{"formula": "AlIn2N3", "sg": "Cmc2_1, #36", "case": "biaxially strained by +3% in the (001) plane", "xc": "PBE", "longest Al bond length in the first coordination shell [Å]": 2.018, "strain perpendicular to the (001) plane [%]": -2.073}
{"formula": "Zn2Al5", "sg": "C2/m", "case": "-3% biaxial strain in the (001) plane", "xc": "r2SCAN", "longest Al bond length in the first coordination shell [Å]": 2.884, "strain perpendicular to the (001) plane [%]": 4.620}
{"formula": "Al4O5", "sg": "Cmcm, #63", "case": "pressurized to 7.5 GPa", "xc": "PBEsol", "longest Al bond length in the first coordination shell [Å]": 1.931, "volume strain εV [%]": -5.193}
{"formula": "Al2B3N3P2", "sg": "Cm", "case": "at 20 GPa", "xc": "r2SCAN", "longest Al bond length in the first coordination shell [Å]": 1.849, "volume strain εV [%]": -8.396}
{"formula": "ordered Ga0.75Al0.25P0.25As0.75", "sg": "Amm2, #38", "case": "uniaxial [010] strain of +1.6%", "xc": "PBE", "longest Al bond length in the first coordination shell [Å]": 2.469, "average transverse strain [%]": -0.357}
{"formula": "ScGaAl2N4", "sg": "Cm", "case": "at 10 GPa", "xc": "PBE", "longest Al bond length in the first coordination shell [Å]": 1.940, "volume strain εV [%]": -5.202}
{"formula": "ordered Ga0.5Al0.5P0.75As0.25", "sg": "Amm2, #38", "case": "uniaxial [010] strain of -1.2%", "xc": "PBE", "longest Al bond length in the first coordination shell [Å]": 2.439, "average transverse strain [%]": 0.280}
{"formula": "ordered Al2Ge0.5Si0.5S5", "sg": "Pmn2_1, #31", "xc": "PBE", "longest Al bond length in the first coordination shell [Å]": 2.594}
{"formula": "ordered In0.5Al0.5P0.5Sb0.5", "sg": "Pmm2, #25", "case": "uniaxial [001] strain of +1.2%", "xc": "PBEsol", "longest Al bond length in the first coordination shell [Å]": 2.638, "average transverse strain [%]": -0.402}
{"formula": "Al2GaGeSr2", "sg": "Pmm2, #25", "case": "biaxially strained by -0.75% in the (100) plane", "xc": "PBEsol", "longest Al bond length in the first coordination shell [Å]": 2.525, "strain perpendicular to the (100) plane [%]": 0.326}
{"formula": "Al4Cu3Ni", "sg": "Pmmm, #47", "case": "uniaxial [100] strain of +2.4%", "xc": "PBEsol", "longest Al bond length in the first coordination shell [Å]": 2.965, "average transverse strain [%]": -1.064}
{"formula": "Al4CuRu", "sg": "P2_1/m, #11", "case": "uniaxial [001] strain of -1.5%", "xc": "PBEsol", "longest Al bond length in the first coordination shell [Å]": 3.087}
{"formula": "In2Ga2AlSb5", "sg": "Imm2", "xc": "PBE", "longest Al bond length in the first coordination shell [Å]": 2.711}
{"formula": "AlN5Sc2Y2", "sg": "Cm, #8", "case": "uniaxial [100] strain of -1.2%", "xc": "PBEsol", "longest Al bond length in the first coordination shell [Å]": 2.319, "average transverse strain [%]": 0.306}
{"formula": "AlB7P8", "sg": "Imm2, #44", "case": "pressurized to 1.5 GPa", "xc": "PBE+D3(BJ)", "longest Al bond length in the first coordination shell [Å]": 2.063, "volume strain εV [%]": -4.463}
{"formula": "ordered Ga0.25Al0.75N", "sg": "Cm, #8", "case": "biaxially strained by -1.5% in the (001) plane", "xc": "PBEsol", "longest Al bond length in the first coordination shell [Å]": 1.900, "strain perpendicular to the (001) plane [%]": 1.062}
{"formula": "TaNbAl6", "sg": "Cmmm", "case": "-2.25% biaxial strain in the (010) plane", "xc": "PBEsol", "longest Al bond length in the first coordination shell [Å]": 2.851, "strain perpendicular to the (010) plane [%]": 0.827}
{"formula": "AlCoTa", "sg": "Cmmm, #65", "xc": "PBEsol", "longest Al bond length in the first coordination shell [Å]": 2.756}
{"formula": "AgAl3Cu2O6", "sg": "C2/m, #12", "case": "biaxially strained by -0.5% in the (001) plane", "xc": "PBEsol", "longest Al bond length in the first coordination shell [Å]": 1.952, "strain perpendicular to the (001) plane [%]": 0.558}
{"formula": "Ga3AlP3As", "sg": "Cm", "case": "+1.5% biaxial strain in the (010) plane", "xc": "PBEsol", "longest Al bond length in the first coordination shell [Å]": 2.474, "strain perpendicular to the (010) plane [%]": -0.793}
{"formula": "La3Al3N2O6", "sg": "Cm", "case": "+1.2% uniaxial strain along [001]", "xc": "PBEsol", "longest Al bond length in the first coordination shell [Å]": 1.923, "average transverse strain [%]": -0.348}
{"formula": "AlB3Cr", "sg": "Cm, #8", "case": "biaxially strained by -1% in the (001) plane", "xc": "PBEsol", "longest Al bond length in the first coordination shell [Å]": 2.530, "strain perpendicular to the (001) plane [%]": 0.353}
{"formula": "Al5As7GaIn", "sg": "Cm, #8", "case": "uniaxial [010] strain of +1%", "xc": "PBE", "longest Al bond length in the first coordination shell [Å]": 2.505, "average transverse strain [%]": -0.243}